First-principles data

Task: estimate the r2SCAN result for CrMo3Ta4 (P4/mmm, No. 123).
Answer: ΔEf -0.11 eV/atom

Task: estimate the r2SCAN result for HfCu4Sn (F-43m).
Answer: plasma frequency 3.95 eV, Fermi-surface rms average of vF 3.53 ×10⁵ m/s and λ × ρ0 12.0 ×10⁻¹⁶ Ω m²

Task: estimate the r2SCAN result for TaZn6Zr (P4/mmm, No. 123).
Answer: mean imaginary part of the interband dielectric function from 800 to 2500 nm 23

Task: estimate the r2SCAN+U+rVV10 result for C4H12N2O10P2V2 (P21/c).
Answer: average Bader charge of N -1.12 e, average Bader charge of H 0.24 e, average Bader charge of V 2.16 e, average Bader charge of C 0.28 e, average Bader charge of P 3.89 e and average Bader charge of O -1.38 e

Q: What does r2SCAN give for MgRh2Zn8 (C2/m, No. 12)?
A: The absorption cross section per unit volume of a small sphere in water from 400 to 700 nm is 17 μm²/μm³ and the absorption cross section per unit volume of a small sphere in water from 700 to 1350 nm is 4.3 μm²/μm³.

Task: estimate the r2SCAN+U result for SrCrO3 (P4/mbm).
Answer: shortest Cr–O distance 1.87 angstrom and shortest Sr–O distance 2.69 angstrom

Q: What does r2SCAN+U give for Na2FeF6 (I4/mmm)?
A: The electron effective mass in the ab plane is 1.5 m_0 and the effective electron mass in the c direction is 1.2 m_0.

Q: What does r2SCAN give for CaCu3Sn2 (C2/m)?
A: The energy width ΔE of the hyperbolic window is 0.00 eV and the mean imaginary part of the interband dielectric function from 800 to 2500 nm is 27.

Task: estimate the r2SCAN+rVV10 result for Br2I4Pb3 (R-3m, No. 166).
Answer: ΔEf -0.82 eV/atom

Task: estimate the r2SCAN+rVV10 result for Ru2Te2Y5 (Cmcm, No. 63).
Answer: cell volume per atom 25.8 Å3/atom

Q: What does r2SCAN give for CaGaInPt (Cmc21, No. 36)?
A: The orbital-resolved DOS at EF for Ca 3d (eV⁻¹ per Ca atom) is 0.31, the orbital-resolved DOS at EF for Pt 5d (eV⁻¹ per Pt atom) is 0.20, the orbital-resolved DOS at EF for In 5s (eV⁻¹ per In atom) is 0.052, the orbital-resolved DOS at EF for In 5p (eV⁻¹ per In atom) is 0.42, the orbital-resolved DOS at EF for Ga 4s (eV⁻¹ per Ga atom) is 0.063 and the orbital-resolved DOS at EF for Ga 4p (eV⁻¹ per Ga atom) is 0.42.

Q: What does r2SCAN give for Al4MgSc5 (P4/mmm, No. 123)?
A: The 450 nm reflectance is 55 %, the 550 nm reflectance is 61 %, the 633 nm reflectance is 61 % and the 650 nm reflectance is 61 %.